Compound & System & Theory & Remark & Result \\
\hline
gas-phase reaction [InH2Me]2 → 2 InH2Me & - & a collision-limit estimate on ωB97M-V//PBE0-D3(BJ) & not checked against measurements & log10 of an upper bound on the high-pressure rate constant in s⁻¹ (200 °C) 8.3; log10 of an upper bound on the high-pressure rate constant in s⁻¹ (300 °C) 10.1; log10 of an upper bound on the high-pressure rate constant in s⁻¹ (400 °C) 11.3 \\
N-decorated O vacancy near the interface of amorphous Al2O3 on amorphous InGa3Zn2O8 & 1.1 Å into the amorphous InGa3Zn2O8 from interface 1 & HISS & one site in one model; a metastable level in HSE06; includes a wider rearrangement of the stack; the same calculation in HSE06 missed its lab check & transition level above valence band of amorphous InGa3Zn2O8 (+3/+2) 2.34 eV; transition level above valence band of amorphous InGa3Zn2O8 (+1/0) 2.81 eV \\
adsorbed BOC(CF3)(CHC(CF3)(O)) on Cu(111) & - & rev-vdW-DF2 & - & net Bader charge on the adsorbate -0.33 e; work function change on adsorption (one adsorbate per 1.41 nm²) -0.07 eV; highest harmonic wavenumber of the adsorbate 3123 cm-1 \\
amorphous SiO2 (low density) & reaction Si-O + H2O → Si-OH + H-O of one molecule with one Si-O bond, at one 1.63 Å bond picked for a low transition state, with the attacked Si bonded to 4 O, and the leaving O to 2 Si at an angle of 125° to the bond, at the transition state & r2SCAN+rVV10 & the glass is a bond-switching model & imaginary wavenumber with the rest of the glass held still 801 cm-1; distance from the attacked Si to the leaving O 1.91 Å; distance from the attacked Si to the molecule's O 1.77 Å; distance from the molecule's O to the transferred H 1.26 Å; distance from the leaving O to the transferred H 1.15 Å \\